Simulation summary

Calculations on PbHgNi2 in P-6m2 with DFT (PBEsol) (remark: doubtful: it includes the strain energy of another functional's geometry) yield a formation energy of 0.03 eV per atom. With PBE+D3(BJ), we obtain for Cs3Sb2I9 in P-3m1 (remark: doubtful: it includes the strain energy of another functional's geometry) a formation energy of -1.21 eV per atom. With PET-OMat-S (machine-learned potential), we obtain for Ag3CuCo4 in P-6m2 a formation energy of 0.39 eV per atom. With PET-MAD-S 1.6 (machine-learned potential), we obtain for In2BP2As in I-4m2 a formation energy of -0.03 eV per atom. Calculations on Ge5C3 in P-43m with DFT (PBEsol) yield a formation energy of 0.62 eV per atom. With SevenNet-l3i5 (machine-learned potential), we obtain for anti-CdCl2-type Cs2O in R-3m a formation energy of -0.99 eV per atom. In experiments on Cs2O (R-3m), the formation enthalpy is -346 kJ/mol, or -1.195 eV/atom (hexagonal, 298 K). With r2SCAN+rVV10, we obtain for AlGaIn2Sc4N8 in Cm (remark: doubtful: it includes the strain energy of another functional's geometry) a formation energy of -1.32 eV per atom. Calculations on In2AlP2As in Cm with LAK (remark: doubtful: it includes the strain energy of another functional's geometry) yield a formation energy of -0.50 eV per atom. With PET-MAD-S 1.6 (machine-learned potential), we obtain for In6Al4As8SbP in P1 a formation energy of -0.43 eV per atom. With MACE-MPA-0 (machine-learned potential), we obtain for CdZnMg6O8 in Cm a formation energy of -2.40 eV per atom. Calculations on NbSiC2 in R3m with SevenNet-l3i5 (machine-learned potential) yield a formation energy of 0.06 eV per atom. With rSCAN, we obtain for tetragonal TiCaO3 (remark: doubtful: it includes the strain energy of another functional's geometry) a formation energy of -3.47 eV per atom. Measurements on TiCaO3 (Pnma) find a formation enthalpy of -1660.6 kJ/mol (298 K). Calculations on TiZnO3 in C2/m with r2SCAN+D3(BJ) yield a formation energy of -2.61 eV per atom. Measurements on TiZnO3 (R-3) find a formation enthalpy of -2.681 eV/atom (298 K). With DFT (PBEsol), we obtain for HfNbTa4Si12 in I222 a formation energy of -0.60 eV per atom. With rVV10, we obtain for SnSb2Se2Te2 in R3m a formation energy of -0.25 eV per atom. Calculations on BaSr in Cmmm with revPBE+D3(BJ) (remark: doubtful: it includes the strain energy of another functional's geometry) yield a formation energy of 0.00 eV per atom.